RPBE on r2SCAN geometries run on O-modified W(110) (3.5 O nm⁻² added to the bare surface), recoil ejection of O from the surface, T = 0 K, cell area A = 0.85 nm², outward recoil ⊥ surface, outermost O bound to 3 substrate W atoms (remark: the same calculation in r2SCAN missed its lab check on differences between elements' cohesive energies) finished: E_removal (neutral O to infinite separation, unrelaxed) = 6.99 eV
rev-vdW-DF2 on r2SCAN+rVV10 geometries run on P2O5-SiO2 glass with an atomic ratio Si:P of 8:1 (model composition Si32P4O74), reaction P=O + HF → P(F)-OH of one molecule with one P=O bond, at a representative 1.45 Å P=O bond, attack at the P of the PO₄ unit with bonds of 1.45, 1.55, 1.55 and 1.59 Å, double-bond O linked to 1 P (remark: the same calculation in r2SCAN+rVV10 missed its lab check on reaction energies; the glass is a bond-switching model) finished: ΔEr with respect to the isolated gas molecule and the empty glass host (exothermic if < 0) = 0.14 eV
transition-state theory on ωB97M-V//PBE0-D3(BJ) run on gas-phase reaction TiCp(NMe2)3 + NH3 → TiCp(NH2)(NMe2)2 + HNMe2 (remark: not checked against measurements; the barrier from the reactants' complex may be much higher) finished: log10(k′/s⁻¹), with k′ the pseudo-first-order rate constant at 100 Pa co-reactant and 200 °C = -7.1, log10(k′/s⁻¹), with k′ the pseudo-first-order rate constant at 100 Pa co-reactant and 300 °C = -5.6, log10(k′/s⁻¹), with k′ the pseudo-first-order rate constant at 100 Pa co-reactant and 400 °C = -4.5
hybrid DFT (HSE06) run on a Ga dangling bond (backed by three N) near the interface of SiO2 on the polar faces of GaN, 0.7 Å into the GaN from interface 1, the Ga face, (0001), of GaN against SiO2, total charge 0, reaction: Ga-H + HF → Ga-F + H2 (remark: one path at one site in one model; the H2 is bound to the site; an end point may not be fully relaxed; more than one step, with one saddle converged; the path dips below its end; not checked against measurements) finished: reverse energy barrier = 0.88 eV
PBEsol on r2SCAN geometries run on BeO (beryllia) (P63mc), growth-type intrinsic stacking fault (I1) on (0001), in-plane biaxial strain of +2% (positive = tensile) finished: electron potential energy discontinuity at the fault, positive if higher on the cation-face side = -0.168 eV
rev-vdW-DF2 run on Au_6 on monolayer h-BN, most stable configuration found, no reaction with the surface (remark: the same calculation in r2SCAN+rVV10 missed its lab check) finished: binding energy per atom relative to isolated adatoms (positive = bound) = 1.74 eV, ΔE for detaching one adatom to infinite separation on the surface = 2.93 eV, excess energy per atom relative to the bulk metal = 1.25 eV, mean adsorption energy per atom relative to free atoms (positive = exothermic) = 2.12 eV, reaction energy for dissociation into adsorbed fragments of 4 and 2 atoms = 1.90 eV, reaction energy for dissociation into adsorbed fragments of 3 and 3 atoms = 3.35 eV
r2SCAN+rVV10 run on polar orthorhombic (Pca21) HfO2 with Ca on 3.12% of the cation sites and compensating vacancies on 1.56% of the O sites, (001) film at +1% biaxial strain, one quasi-random Hf31CaO63 cell, uniform polarization reversal with oxygen crossing the cation planes, through Pbcm finished: transition-state volume per cation = 32.80 Å³, computed E_gap (at the transition state) = 3.67 eV
DFT (LDA) run on wurtzite ZnO doped with Ti (2.08% of cation sites), charge-compensated by cation vacancies (2.08% of cation sites), cell relaxed to zero stress, single Zn46TiO48 SQS, all units switched together via the layered hexagonal phase (remark: not checked against measurements) finished: energy barrier to polarisation reversal, ΔEb = 103.1 meV per formula unit, energy of the switched state referenced to the as-built state, dopants staying on the same sites = 0.1 meV per formula unit, Psp (half the switching charge along c) = 87.7 μC/cm2
DFT-PBEsol run on amorphous Al2O3 with 7.2 OH per nm², band of the symmetric Si-C stretch of CH3 bonded to Si (mixed with the motion of the slab's own bonds; rock of CH3 bonded to Si; one mode per cell) at the reacting site after the step O-H* + SiMe3(NMe2) → O-SiMe3* + HNMe2, 1.1 nm² cell (remark: such values missed their lab check in r2SCAN+rVV10; one small patch, and a learned potential made the glass; the product may have lower forms) finished: harmonic vibrational frequency = 637 cm⁻¹
r2SCAN+rVV10 run on La-doped wurtzite AlN with La on 16.7% of cation sites, (0001) layer under equibiaxial strain of +1%, one Al40La8N48 special quasi-random cell, domain-wall-free polarity inversion through the h-BN-like layered structure (remark: not checked against measurements) finished: energy barrier to polarisation reversal, ΔEb = 403.5 meV per formula unit, energy of the switched state referenced to the as-built state, dopants staying on the same sites = 10.8 meV per formula unit, Psp (half the switching charge along c) = 118.1 μC/cm2
optB88-vdW//r2SCAN+rVV10 run on bare Mo(110) slab, tricarbonyl(cycloheptatriene)molybdenum adsorbed on a full inhibitor layer of ethanol (bound by EtOH → C2H5O* + ½ H2; 5.9 per nm²), less one molecule per cell,, 1.54 nm² supercell (remark: not checked against measurements; it binds more strongly between the inhibitors; the reference layer relaxed to a lower form) finished: molecular adsorption energy (negative if bound) = -0.71 eV
B2GP-PLYP-D3(BJ)//ωB97X-D3(BJ) run on CoF⁻ formation through loss of neutral CO in DEA to gaseous CoF(CO) (remark: not checked against measurements) finished: reaction threshold energy from thermochemistry at 0 K = 0.96 eV
HSEsol run on InGaZnO4 (indium gallium zinc oxide) (P2/m), vacant In site, cations ordered, energetically most favourable configuration at each charge (remark: a doubtful state; the supercell may bias an open shell's anisotropy; not checked against measurements) finished: minimum principal component of the elastic dipole tensor for q = 0 (positive = expansive) = 0.9 eV, middle principal value of the elastic dipole tensor Pij at q = 0 (positive = expands the crystal) = 4.0 eV, highest principal component of the elastic dipole tensor, P_max (charge state 0, positive for expansion of the host) = 13.2 eV
r2SCAN+rVV10 run on hydrogenated amorphous silicon carbide (SiC:H) with 42% H (modelled as Si40C44H60), reaction Si-C + NH3 → Si-NH2 + H-C of one molecule with one Si-C bond, at one 1.88 Å bond picked as typical, with the attacked Si bonded to 4 C, and the leaving C to 2 H and 2 Si at angles of 107°, 108° and 111° to the bond, with the molecule beside it, before it reacts (remark: the glass is a bond-switching model) finished: leaving-group distance d(Si–C_lg) at the attacked Si = 1.88 Å, r(Si_attacked–N_molecule) = 5.02 Å, N(molecule)–H(transferred) distance = 1.02 Å, interatomic distance between the departing C and the migrating H = 3.09 Å
binary-encounter-Bethe (BEB) theory on Hartree-Fock orbitals with an ωB97M-V threshold run on gaseous SiF2(NHMe), name: difluoro(methylamido)silicon (remark: not checked against measurements) finished: electron collisional ionisation rate coefficient in a Maxwellian plasma with kT_e = 2 eV = 2.1e-16 m³/s, electron collisional ionisation rate coefficient in a Maxwellian plasma with kT_e = 3 eV = 1.5e-15 m³/s, electron collisional ionisation rate coefficient in a Maxwellian plasma with kT_e = 5 eV = 9.1e-15 m³/s, electron collisional ionisation rate coefficient in a Maxwellian plasma with kT_e = 10 eV = 5.1e-14 m³/s
ωB97M(2)//PBE0-D3(BJ) run on gas-phase reaction MoO2(Me-amd)2 + NH3 → MoO2(NH2)(Me-amd) + HMe-amd, Me-amd: N,N'-dimethylacetamidinato (remark: not checked against measurements) finished: 298 K reaction enthalpy = 55.4 kJ mol⁻¹